DFT results

scandium aluminate in No. 161 by DFT (LDA) → mean electron effective mass 3.09 electron masses